| compound | case | functional | remark | energy of the initial state relative to the neutral dangling bond alone, H2 in the gas and a hole at the valence edge of Si0.25Ge0.75 [eV] |
|---|---|---|---|---|
| Si₂Ge≡Ge• centre near the SiO2/relaxed Si0.25Ge0.75(001) interface | 0.9 Å into the Si0.25Ge0.75 from interface 1, total charge +1, reaction: Ge-H + H on an anion → bare Ge + H2 | HSE06 | one path at one site in one model; the reactants have a lower arrangement; this method missed its lab check | 0.53 |